According to LDA, S4Sn3Te4Zr (P2/m) (remark: doubtful: it includes the strain energy of another functional's geometry) has a mixing energy relative to ZrSn3S8 and ZrSn3Te8 in the P2/m structure of 20.32 meV per atom.